compound  symmetry  case  functional  remark  result
HfZr7N8  C2/m  under biaxial strain of -1.5% in the (001) plane  PBEsol  -  lattice constant a 10.96 angstrom; lattice parameter b 6.336 angstrom; c 5.627 angstrom; ρ_calc 8.352 g cm⁻³; average nearest-neighbor distance 2.246 angstrom; distance from zirconium to the closest atom in its first coordination shell 2.258 angstrom
Sr3Ir2O7  Ccce  -2% uniaxial strain along [100]  r2SCAN  -  E_strained − E_unstrained 2.161 meV/atom; uniaxial stress (tension positive) -2.566 GPa
In2GaP2As  P3m1  -  PBE  doubtful: the gap is so narrow that the bands may be inverted  hole conductivity effective mass (directional harmonic mean) 0.058 m₀
ReMoTe4  -  two-dimensional structure  rev-vdW-DF2  -  vacuum work function 4.4 eV